According to r2SCAN+rVV10, monoclinic C8H8N2O4S2 (space group P21/c, #14) has an electrons per atom (filled shells, C 2p) of 2.3, a band centre from the valence band top (filled shells, C 2p) of -6.13 eV, an electrons per atom (filled shells, H 1s) of 0.6, a band centre from the valence band top (filled shells, H 1s) of -5.62 eV, an electrons per atom (filled shells, O 2p) of 4.4 and a band centre from the valence band top (filled shells, O 2p) of -4.47 eV.

At the r2SCAN+U level, monoclinic RbCuAlP2O8 (space group P21/c, #14) shows a nearest neighbours (P–O) of 1.52 Å, a nearest neighbours (Al–O) of 1.79 Å, a nearest neighbours (Cu–O) of 1.92 Å and a nearest neighbours (Rb–O) of 2.96 Å.

At the DFT-r2SCAN level, monoclinic Ga2PdLa8 (space group C2/m, #12) shows a bulk modulus of 39 GPa.

At the r2SCAN+rVV10 level, monoclinic SnSb2F8 (space group C2/m, #12) shows a mean Bader basin volume (Sn) of 22.4 Å³, a mean Bader basin volume (Sb) of 17.9 Å³ and a mean Bader basin volume (F) of 15.2 Å³.